At the r2SCAN+rVV10 level, the Fd-3m LuRh2 (110)/R3m GeTe (11-20) interface shows a shortest interfacial contact distance of 2.42 Å and a potential step due to the interface dipole of -0.363 eV.
At the r2SCAN+rVV10 level, the P6/mmm HfB2 (0001)/P-3m1 Ge2As2Te5 (0001) interface (remark: this method failed a lab check: work of separation) shows an interface separation energy of 2.17 J m-2.
According to r2SCAN+rVV10, I4/mmm NbPd3(001) on Pbca ZnSb(100) has a shortest interfacial contact distance of 2.60 Å and a potential step due to the interface dipole of 0.124 eV.
At the r2SCAN+rVV10 with HSE06 band edges level, a film of P-43m Cu3VS4 (100) on Cmc21 SrBi2Ta2O9 (100) shows a VBM of Cu3VS4 relative to SrBi2Ta2O9 of 1.67 eV and a CBM of Cu3VS4 relative to SrBi2Ta2O9 of -0.0626 eV.
At the r2SCAN+rVV10 level, the P42/mnm IrO2 (101)/P63mc CdSe (10-10) interface shows a shortest interfacial contact distance of 2.31 Å and a potential step due to the interface dipole of 0.0175 eV.
At the r2SCAN+rVV10 level, the I4/mmm In (101)/P63/mmc Mg (0001) interface shows an interface separation energy of 1.09 J m-2, a shortest interfacial contact distance of 2.92 Å and a V_CPD of 0.121 eV.
According to r2SCAN+rVV10, rhombohedral perovskite-structured LaAlO3 (10−14) with a Fe (110) overlayer has a vertical distance across the interface of 1.56 Å.
At the r2SCAN+rVV10 level, P-62m CaP(10-10) on I-42d CuGaSe2(110) shows an interface separation energy of 1.28 J m-2, a shortest interfacial contact distance of 2.23 Å and a potential step due to the interface dipole of -1.98 eV.